| Compound | Space group | System | Functional | Remark | Result |
|---|---|---|---|---|---|
| Cu2Pd7 | P-31m, #162 | substitutional zinc on the copper site (ZnCu), 16.7% Zn doping | LDA (VWN) | - | DOS near EF (about ±0.4 eV) 1.191 states/eV per atom |
| LaP2Rh2 | P4/nmm, #129 | neutral lanthanum vacancy (VLa), 40 atoms/cell | rev-vdW-DF2 | - | DOS near EF (about ±0.4 eV) 0.568 states/eV per atom |
| GaInSb2 | R3m, #160 | - | HSE06 | - | DOS near EF (about ±0.4 eV) 0.031 states/eV per atom |
| Ni3RuSi8 | Fmmm, #69 | neutral silicon vacancy (VSi) (site 1 of 2), 24 atoms/cell | LDA | - | DOS near EF (about ±0.4 eV) 0.317 states/eV per atom |
| Ni5Ta2 | Ibam, #72 | - | PBEsol | - | DOS near EF (about ±0.4 eV) 0.840 states/eV per atom |
| GaNiV | I4mm, #107 | neutral nickel vacancy (Vac_{Ni}), 27 atoms/cell | BEEF-vdW | - | DOS near EF (about ±0.4 eV) 0.792 states/eV per atom |
| A15 PdV3 | - | - | r²SCAN+rVV10 | - | DOS near EF (about ±0.4 eV) 1.262 states/eV per atom |
| Bi3In4S8Sb | R-3m, #166 | - | r²SCAN | - | DOS near EF (about ±0.4 eV) 0.152 states/eV per atom |
| 211 MAX phase vanadium aluminum carbide | - | substitutional magnesium on the vanadium site (Mg_{V}), 1 out of 16 | HSE06 | - | DOS near EF (about ±0.4 eV) 0.366 states/eV per atom |
| Mo2S8TiW | P3m1, #156 | neutral sulfur vacancy (VS) (site 2 of 8), 36 atoms/cell | HSEsol+SOC | - | DOS near EF (about ±0.4 eV) 0.110 states/eV per atom |
| CuIn2S2Se2 | C2 | neutral Se vacancy, 35-atom cell | BEEF-vdW | - | DOS near EF (about ±0.4 eV) 0.566 states/eV per atom |
| CGe7Si8 | Pm, #6 | - | r²SCAN | - | DOS near EF (about ±0.4 eV) 0.059 states/eV per atom |
| lanthanum diiodide | Cm, #8 | - | r²SCAN+D3(BJ) | - | DOS near EF (about ±0.4 eV) 0.839 states/eV per atom |
| In3S4 | I41/amd | Zr substituting for In (6-fold site), 1 in 12 | LDA | - | DOS near EF (about ±0.4 eV) 0.386 states/eV per atom |
| As2TaW | Amm2, #38 | - | HSE06 | - | DOS near EF (about ±0.4 eV) 0.444 states/eV per atom |
| NiGaSn | F-43m | - | LDA | - | DOS near EF (about ±0.4 eV) 0.368 states/eV per atom |
| Hf4O | Pm-3m, #221 | substitutional zirconium on the hafnium site (ZrHf) (14-fold site), 1 out of 32 | r²SCAN+D3(BJ)+SOC | - | DOS near EF (about ±0.4 eV) 0.675 states/eV per atom |
| Ag3Al4AuSr2 | P-4m2, #115 | neutral aluminum vacancy (VAl) (site 2 of 3), 30 atoms/cell | PBEsol | - | DOS near EF (about ±0.4 eV) 0.504 states/eV per atom |
| IrMo3 | Pm-3n, #223 | substitutional lanthanum on the molybdenum site (LaMo), 1 out of 24 | PBEsol | - | DOS near EF (about ±0.4 eV) 1.107 states/eV per atom |
| Co2Sc3Zn3 | P-62m, #189 | neutral interstitial zinc (Zn_{i}), 24 atoms/cell | HISS | - | DOS near EF (about ±0.4 eV) 0.516 states/eV per atom |
| Al5NiTi | R3m, #160 | substitutional zirconium on the titanium site (ZrTi), 1 out of 4 | r²SCAN+SOC | - | DOS near EF (about ±0.4 eV) 0.485 states/eV per atom |
| Al2PtSr | R-3m, #166 | - | TASK | - | DOS near EF (about ±0.4 eV) 0.573 states/eV per atom |
| Mo5V3 | Im-3m, #229 | neutral molybdenum vacancy (Vac_{Mo}) (next to 2 Mo and 6 V), 32 atoms/cell | r²SCAN-L | - | DOS near EF (about ±0.4 eV) 0.816 states/eV per atom |
| Al8LaMn4 | C2/m, #12 | substitutional lead on the aluminum site (PbAl) (10-fold site), 1 out of 16 | PBEsol | not the ground state | DOS near EF (about ±0.4 eV) 0.695 states/eV per atom; spin polarization around the Fermi energy -19.75 %; M_tot per cell 17.58 Bohr magnetons; largest on-site spin moment 2.331 Bohr magnetons |
| CuIn5Y | P4/mmm, #123 | - | LDA | - | DOS near EF (about ±0.4 eV) 0.415 states/eV per atom |
| Nb3Ru5Ta2 | P2/m, #10 | substitutional titanium on the tantalum site (TiTa), 1 out of 6 | r²SCAN+SOC | - | DOS near EF (about ±0.4 eV) 0.582 states/eV per atom |
| InPd12Sb3 | P4/mmm, #123 | - | r²SCAN+SOC | - | DOS near EF (about ±0.4 eV) 0.439 states/eV per atom |
| AuBiIn | P3m1, #156 | substitutional tin on the indium site (SnIn) (site 1 of 3), 1 out of 12 | HSE06 | - | DOS near EF (about ±0.4 eV) 0.343 states/eV per atom |
| AlPt3 | Pm-3m, #221 | substitutional germanium on the aluminum site (GeAl), 1 out of 8 | optB88-vdW | - | DOS near EF (about ±0.4 eV) 0.593 states/eV per atom |
| Co6Ge2Sc3U | P3m1, #156 | - | PBEsol+SOC | - | DOS near EF (about ±0.4 eV) 1.104 states/eV per atom; formation energy referenced to the P63/mmc phases of U2Co3Ge and Sc2Co3Ge 20.08 meV atom⁻¹ |
| Al2CuMo | P4/mmm, #123 | substitutional indium on the aluminum site (InAl), 12.5% In doping | r²SCAN | - | DOS near EF (about ±0.4 eV) 0.387 states/eV per atom; spin polarization around the Fermi energy 23.21 %; M_tot per cell 2.348 Bohr magnetons; largest on-site spin moment 0.526 Bohr magnetons |
| Ti2C | I41/amd | - | PBEsol | - | DOS near EF (about ±0.4 eV) 0.518 states/eV per atom |